First-principles data

Crystal	Case	Theory	Remark	Electron affinity (EA) [eV]
Sn2S3Se	free-standing 2D crystal, +2% in-plane biaxial strain	LDA	doubtful	5.5
germanium monosulfide	free-standing 2D crystal	HSE06@PBE	-	3.1